Calculated properties

crystal & system & functional & remark & E − E_min (E_min: lowest energy found for this film) [meV per cation] \\
\hline
a free-standing (111) film of 5 cation layers cut from polar orthorhombic (Pca21) ZrO2 & polar axis c, with 1 HF taken up on each face per 46 Å² cell & r2SCAN+rVV10 & not checked against measurements; includes the effect of the field from its faces' net charge; it may have no barrier to the lower form; only metastable & 16 \\